First-principles data

According to r²SCAN+rVV10 shifted to the HSE06 gap, C13H19ClO3 [P21] has a threshold energy for direct absorption of 1 per micrometer of 4.94 eV, a calculated onset energy in excess of the band gap Eg of 0.05 eV, a threshold energy for direct absorption of 10 per micrometer of 6.52 eV, a direct-transition absorption coefficient α(589 nm) of 0.00 per μm and a photovoltaic efficiency limit of a 0.5 μm film from direct optical transitions of 0.0 %.
At the r²SCAN shifted to the HSE06 gap level, CrCsH₄ [C2/m] shows a threshold energy for direct absorption of 1 per micrometer of 2.83 eV, a calculated onset energy in excess of the band gap Eg of 0.20 eV, a threshold energy for direct absorption of 10 per micrometer of 2.88 eV, a direct-transition absorption coefficient α(589 nm) of 0.00 per μm and a photovoltaic efficiency limit of a 0.5 μm film from direct optical transitions of 6.2 %.